First-principles data

bare WC(0001), ending in W versus methylated amorphous SiO2 (a model of SiOCH), with 2.8 Si-CH3 and 1.4 OH per nm², initial uptake of bis(ethylcyclopentadienyl)ruthenium with no inhibitor, precursor at 10 Pa / transition-state theory on optB88-vdW//r²SCAN+rVV10 (no better than guessing on published processes) (remark: r2SCAN+rVV10 missed its lab check on sticking probabilities; first steps on ideal surfaces, not a film's selectivity; one patch of a glass that a learned potential made; the limits are for a further step that takes 1 s or no time; the slab may have a lower form; this approach missed its lab check on selectivity; uptake on SiOCH may be too high; uptake on WC(0001) may be too high) / lower limit of log10 of the uptake rate on WC(0001) over that on SiOCH at 150 °C: 14.4 / log10(r_WC(0001)/r_SiOCH) upper bound (150 °C): 18.1